{"compound": "m-ZrO2", "system": "complex formed by a Cl-on-O substitution and F at an interstitial site, charge -1, spin 1/2, on the O site with 3 Zr at a mean 2.09 Å, about C1 symmetry, nucleus: Zr with 7 O at 2.05 to 2.28 Å, 5.63 Å from the atom with the most spin", "method": "HSE06", "remark": "hardly checked against measurements for such a metal; much of the isotropic part may be the PAW potential's error; the isotropic part is numerically unsure by about 3 MHz; the orbital term is left out, and may be large; the isotropic part lacks core polarization", "⁹¹Zr isotropic hyperfine coupling constant [MHz]": -4.22}
{"compound": "HfZrO4", "space_group": "Pc", "system": "complex formed by a W-on-Hf substitution and H at an interstitial site, polar orthorhombic phase, Hf and Zr in alternate (001) planes, charge -2, spin 1/2, about C1 symmetry, nucleus: Zr with 7 O at 2.05 to 2.22 Å, 3.44 Å from the atom with the most spin", "method": "HSE06", "remark": "hardly checked against measurements for such a metal; the isotropic part is numerically unsure by about 3 MHz; the isotropic part lacks core polarization", "⁹¹Zr isotropic hyperfine coupling constant [MHz]": -10.2}